DFT results

1. titanium monosilicide [Pnma], solute Ir atoms, rich limits from the elemental reference phases or the onset of spontaneous vacancy formation, neglecting secondary compound phases: RPBE on r2SCAN geometries (remark: the same calculation in r2SCAN missed its lab check; this route is in doubt) Ti-rich equilibrium activation enthalpy of diffusion via V_Si, with its most stable site as the zero of energy 3.45 eV, Si-rich equilibrium activation enthalpy of diffusion via V_Si, with its most stable site as the zero of energy 5.40 eV
2. IrSi [Pnma], dissolved Bi, rich limits set by the pure elements or spontaneous vacancies, ignoring other compounds: r2SCAN (remark: this method missed its lab check; this route is in doubt) Ir-rich equilibrium activation enthalpy of diffusion via V_Si, with its most stable site as the zero of energy 2.92 eV, Si-rich equilibrium activation enthalpy of diffusion via V_Si, with its most stable site as the zero of energy 4.40 eV